Calculations on the first transition state in the aqueous cleavage of the Si-O bond of Si(C2H5)(OH)2-OSiH3 (a cluster model of a low-k film or a silane's monolayer) by acid hydrolysis with H3O⁺ (3 further explicit waters, etchant at 1 mol/L, associative path; at this point: Si-O forms and 2 H transfers) with B3LYP-D4/C-PCM yield a Si–O distance to the leaving group of 1.813 Å, a magnitude of the imaginary vibrational frequency of 368 cm⁻¹, a r(Si–O, forming) of 2.069 Å and an angle between the forming bond and the leaving-group bond of 175 degrees. With DFT (r2SCAN), we obtain for the fcc Rh(111) / 4 atomic planes of hcp Ru(0001) / fcc Rh(111) junction (listed from the bottom up, strained by up to 0.4%, close-packed rows parallel, the two leads twinned) (remark: an idealized interface) an interlayer spacing at the Ru/top Rh interface of 2.16 Å and a separation of the closest Ru–Rh atom pair across the boundary between the Ru and the upper Rh of 2.66 Å. With harmonic transition-state theory on optB88-vdW//rev-vdW-DF2, we obtain for the reaction HCHO* → HCO* + H* on Al-terminated Al3Ta(110) (remark: the same calculation in rev-vdW-DF2 missed its lab check on barriers; a lower minimum than the products' lies just after the saddle) a log10 of the site-normalized backward rate constant in s⁻¹ at unit coverages, 300 °C of 11.8. With LDA on r²SCAN+rVV10 geometries, we obtain for a substrate-free Hf₀.₅Zr₀.₅O₂ film with a thickness of 2 cation layers, cut parallel to the (010) plane of the polar Pca21 crystal (adsorbate-free, polar along c, Hf and Zr ordered in alternate layers) (remark: not checked against measurements; the film left that phase as it relaxed, and what it became depends on the search) a surface excess energy per unit area relative to the parent crystal, averaged over both sides of 1.805 J/m^2, an energy difference E − Em (m: bulk monoclinic P21/c phase) of 1539.5 meV per cation and a magnitude of the vacuum potential step across the slab of 0.00 eV. Calculations on a Zn atom (bonded to 4 O; 2.92 Å from the defect) at an O vacancy (charge +2; the missing O was bonded to 1 Ga and 3 Zn; nearest metals Zn at 2.2 Å, Zn at 2.4 Å, Ga at 2.7 Å, Zn at 2.9 Å and In at 3.5 Å) in a-In–Ga–Zn–O with cation ratio In:Ga:Zn = 1:2:1 with HSE06 on r²SCAN geometries (remark: such values missed their lab check; a learned potential made the glass; the sign means little, as η is near 1) yield a QCC C_Q for Zn-67 of 33.1 MHz. Calculations on an N atom (bonded to H, C and N) of intact adsorbed 1,2,4-triazole on dehydrated amorphous SiO₂ with strained, exposed Si sites and 1.4 free OH/nm² (at a coverage of 0.69/nm²) with r²SCAN+rVV10 (remark: one small patch, and a learned potential made the glass; the surface is metastable, as it has a lower form) yield a r(N-H) of 1.01 Å, a r(N-C) of 1.33 Å, an internuclear distance of the nitrogen-nitrogen bond of 1.36 Å and a height h above the top non-H atom of the adsorbate-free slab of 1.9 Å. Calculations on Ga on Si's site next to interstitial Na in diamond cubic Si (space group Fd-3m) (charge 0, atom: Si with 3 Si at 2.34 to 2.42 Å, 1 Ga at 2.47 Å and 1 Na at 2.76 Å, 2.5 Å from the defect) with HSE06 ΔSCF on r²SCAN geometries (remark: such values missed their lab check; one k-point can split like atoms by about 0.3 eV; the frozen core may make Si's shifts 10 to 20% too large) yield a ΔBE(Si 2p) vs. defect-free bulk of -0.33 eV. Calculations on MoSi2-type Ti2Zn (space group I4/mmm) with r²SCAN+rVV10//rev-vdW-DF2 (remark: not checked against measurements) yield a harmonic formation free energy at 200 °C of -0.182 eV per atom, a harmonic formation free energy at 300 °C of -0.180 eV per atom and a harmonic formation free energy at 400 °C of -0.177 eV per atom. Calculations on a Ga atom (neighbours O at 1.82, 1.84, 1.85 and 1.87 Å; nearest metal In at 2.99 Å) in amorphous InGaZnO4 (cooled at 270 K/ps) (defect-free, quenched sample 3) with HSE06 ΔSCF on r²SCAN geometries (remark: not checked against measurements; a learned potential made the glass) yield a Ga 2p binding energy relative to the average for gallium in the defect-free film of -0.11 eV. With PBEsol + transition-state theory with r²SCAN vibrations, we obtain for Si₂Ta (space group P6₂22, #180) (0.2 atomic percent excess silicon) (remark: the same calculation in r2SCAN missed its lab check on diffusion in compounds; a lower path may exist) an Arrhenius activation energy of the c-axis mass-transport diffusion coefficient of Ta (not the tracer coefficient) at 300 °C of 4.51 eV, a log10 of the mass-transport (non-tracer) diffusion coefficient of Ta along the c axis in cm²/s at 100 °C of -64.9, a log10 of the mass-transport (non-tracer) diffusion coefficient of Ta along the c axis in cm²/s at 300 °C of -43.5 and a log10 of the mass-transport (non-tracer) diffusion coefficient of Ta along the c axis in cm²/s at 400 °C of -37.6. Calculations on a free-standing (001) slab of tetragonal (P42/nmc) HfO₂ with 3 cation layers (3.6 x 3.6 x 5.2 Å reference cell for hkl, uncovered surfaces, symmetry kept fixed) with HSE06 on r²SCAN+rVV10 geometries (remark: not checked against measurements; keeps its phase only while its symmetry is held) yield a surface formation energy (mean of both faces) of 1.29 J/m^2, an energy difference E − Em (m: bulk monoclinic P21/c phase) of 835.9 meV per cation and a magnitude of the vacuum potential step across the slab of 0.00 eV. Calculations on an O atom (in C5HF6O2; bonded to C, and to Zr of the surface; one of 2 alike) of reacted hexafluoroacetylacetone (enol) (split into C5HF6O2 (on Zr) and H (on O)) on bare monoclinic ZrO2(-111) (coverage 0.75 per nm²) with r²SCAN ΔSCF on r²SCAN+rVV10 geometries (remark: not checked against measurements; other products may be lower) yield a core-level O 1s binding-energy shift (relative to O bonded to C in gaseous Hhfac) of -1.46 eV, an initial-state part of the O 1s shift (relative to O bonded to C in gaseous Hhfac) of -0.02 eV and a final-state (screening) part of the O 1s shift (relative to O bonded to C in gaseous Hhfac) of -1.44 eV.